Task: estimate the r²SCAN result for Sn4PtIrCaSr (#38).
Answer: first-shell Sr bond distance (max.) 3.627 Å

Task: estimate the r²SCAN result for CuSrBaP2 (#36) (under biaxial strain of +1% in the (001) plane).
Answer: first-shell Sr bond distance (max.) 3.421 Å and out-of-plane strain normal to (001) -1.310 %

Q: What does HSE06 give for Bi2Sr2O2Se3 (#12) (at 4 gigapascals)?
A: The first-shell Sr bond distance (max.) is 2.460 Å and the volume change is -7.635 %.

Q: What does HSE06 give for orthorhombic ZrSrO3 (#62) (under biaxial strain of +3% in the (100) plane)?
A: The first-shell Sr bond distance (max.) is 2.967 Å and the out-of-plane strain normal to (100) is -2.242 %.

Task: estimate the r²SCAN result for Ni3Cr3Ca2SrP6 (#22).
Answer: first-shell Sr bond distance (max.) 3.416 Å

Q: What does HSE06 give for SrS3 (Aea2) (-1.2% biaxial strain in the (001) plane)?
A: The first-shell Sr bond distance (max.) is 3.463 Å and the out-of-plane strain normal to (001) is 1.509 %.

Task: estimate the r²SCAN result for ordered SrCaMg0.5Cd0.5P2 (#8) (ε_[100] = -1%, uniaxial).
Answer: first-shell Sr bond distance (max.) 3.209 Å and mean transverse normal strain 0.368 %

Q: What does r²SCAN give for Sr2ZrBiO6 (P21/c) (+1.5% uniaxial strain along [010])?
A: The first-shell Sr bond distance (max.) is 2.975 Å and the mean transverse normal strain is -0.443 %.

Q: What does r²SCAN give for Au2SrBa3O (#12) (ε_[010] = +1%, uniaxial)?
A: The first-shell Sr bond distance (max.) is 2.487 Å and the mean transverse normal strain is -0.302 %.

Q: What does r²SCAN give for Ag4Au3Sr2 (#69) (ε_[001] = +1.5%, uniaxial)?
A: The first-shell Sr bond distance (max.) is 3.843 Å and the mean transverse normal strain is -0.426 %.

Task: estimate the PBEsol result for SrP6 (#70) (at 2 gigapascals).
Answer: first-shell Sr bond distance (max.) 3.177 Å and volume change -4.206 %

Q: What does HSE06 give for TaSr2NO3 (#71)?
A: The first-shell Sr bond distance (max.) is 2.855 Å.